First-principles data

According to r2SCAN + T-matrix and Boltzmann transport, P(O) in α-Al2O3 (R-3c, No. 167) (q = -1, defect density 1×10²⁰ cm⁻³, without phonon-carrier scattering, orientational average) (remark: this method missed its lab check on dopants that give free carriers; the defect's scattering is probably a little low) has a lattice thermal conductivity at 300 K (free paths limited by boundaries to 20 nm) of 10.3 W/(m K), a lattice thermal conductivity at 300 K (free paths limited by boundaries to 100 nm) of 16.1 W/(m K) and a lattice thermal conductivity at 300 K (free paths limited by boundaries to 1000 nm) of 23.8 W/(m K).
At the binary-encounter-Bethe (BEB) theory on Hartree-Fock orbitals with an ωB97M-V threshold level, gaseous NiPr (name: isopropylnitrene) (remark: not checked against measurements) shows an electron energy at the peak of the ionization cross section of 79 eV.
At the r2SCAN+rVV10 level, Hf(OMe)4 adsorbed on hydroxylated anatase TiO2(001), with 4.7 terminal OH per nm² (molecular adsorbate, areal density 0.78 nm⁻²) (remark: the real surface's reconstruction is left out) shows a shortest bond from adsorbate Hf to surface O of 2.12 Å, a shortest bond from adsorbate O to surface Ti of 2.02 Å, a largest change in Hf-O bond length on adsorption of 0.250 Å and a largest change in C-O bond length on adsorption of 0.040 Å.
According to rev-vdW-DF2, the phase change ZnCl2 (solid) → ZnCl2 (gas) (framework structure, space group Pna21, 4 formula units per primitive cell) (remark: this method missed its lab check on differences between like compounds; this functional's sublimation energies depend on the pseudopotentials) has a static sublimation energy (no vibrations) of 130.1 kJ/mol and a sublimation enthalpy at 298 K of 126.7 kJ/mol.
According to r2SCAN+rVV10, a C atom (in C6H16NSi; bonded to 3 H and C; one of 4 alike) of reacted SiH3(NiPr2) (split into C6H16NSi (on Si) and H (on Si)) on clean Si(100)-p(2×2) surface with asymmetric dimers (coverage 0.85 × 10¹⁴ cm⁻²) (remark: other products may be lower) has a bond length C-H of 1.09 Å, a bond length C-C of 1.53 Å and a height above the adsorbate-free surface's top heavy atom of 3.3 Å.
At the r2SCAN on PBEsol geometries level, Ta on Rh's site at the 1/2⟨110⟩ edge dislocation in Rh (Fm-3m) (Burgers vector 1/2⟨110⟩, line along ⟨112⟩, glide plane (111), one defect per 9.3 Å of line) (remark: this method missed its lab check in other metals) shows a binding energy to the dislocation (positive if they attract) of 0.46 eV.
According to ωB97X-D3(BJ), the transition state of the gas-phase abstraction Ru(PhEt)(chd) + OH → Ru(cyclo[CH2CHCHCHCHCH])(PhEt) + H2O (doublet path; PhEt: ethylbenzene, chd: 1,3-cyclohexadiene) has a C-H distance (breaking bond) of 1.38 Å, a C-H Mayer bond order (breaking bond) of 0.50, a O-H distance (forming bond) of 1.21 Å and a O-H Mayer bond order (forming bond) of 0.47.
According to r²SCAN, β-Ga2O3 (C2/m) with Sc on 8.33% of the Ga sites (3.2×10²¹ cm⁻³) (periodic array of neutral dopants, site beside 6 O, at the undoped r2SCAN lattice, no spin-orbit coupling) (remark: not checked against measurements) has a number of free carriers per dopant in the host's bands of 0.00.